Simulation summary

germanium diphosphide (#205) | WC | DOS near E$_{F}$ (about ±0.4 eV): 0.282 states/eV per atom